DFT results

Within SCAN+rVV10, YAg₂Ga₂ in #139 (2.5 GPa) is found to have an electronic DOS in a window of about ±0.2 eV centered on the Fermi energy of 0.482 states/eV per atom.